Simulation summary

DFT (r2SCAN) gives P2Te2SeS [P-1] a computed minimum direct band gap of 1.306 eV.

HSE12 predicts that ScAsO4 (scandium orthoarsenate) [P21/c] has a computed minimum direct band gap of 4.328 eV.

hybrid DFT (HSE06) gives ordered Ge1.5Sn0.5O3 [R-3] a computed minimum direct band gap of 2.838 eV.

hybrid DFT (HSE06) predicts that Rb2NbSeCl5 [I4mm] (at 4 GPa) has a computed minimum direct band gap of 2.334 eV.

When LaAlO3 (R-3c) is measured, the band gap is 5.6 eV (perovskite). hybrid DFT (HSE06) predicts that rhombohedral perovskite lanthanum aluminium oxide has a computed minimum direct band gap of 5.376 eV.

DD-RSH-CAM+SOC predicts that Ca4N2ClI [R-3m] (-1.2% biaxial strain in the (11-20) plane) has a computed minimum direct band gap of 3.920 eV.

PBEsol+D3(BJ) predicts that Cs2KTlCl6 [Fm-3m] has a computed minimum direct band gap of 2.303 eV.

hybrid DFT (HSE06) gives Pb2AlNbO6 [Fm-3m] (lattice parameters set to Ba2AlNbO6 values) a computed minimum direct band gap of 3.771 eV.